According to r²SCAN ΔSCF on r²SCAN+rVV10 geometries, a Ti atom (in C2H7O3Ti; bonded to 3 O, and to 2 O of the surface) of the adsorbed product of the step O-Ti(OMe)3* + H2O → O-Ti(OH)(OMe)2* + MeOH (earlier: Ti(OMe)4 monomer binds at O-H and loses OMe as MeOH) on hydroxylated anatase TiO2(001) slab with 4.7 terminally bound OH per nm² of surface (θ = 0.78 nm⁻²) (remark: its lab check passed, but had no case like this; the real surface's full reconstruction is left out; the product may have lower forms; less sure for a transition metal in a compound) has a core-level Ti 2p3/2 binding-energy shift (relative to the substrate's own line) of -0.41 eV, an initial-state part of the Ti 2p3/2 shift (relative to the substrate's own line) of -1.00 eV and a final-state (screening) part of the Ti 2p3/2 shift (relative to the substrate's own line) of 0.59 eV.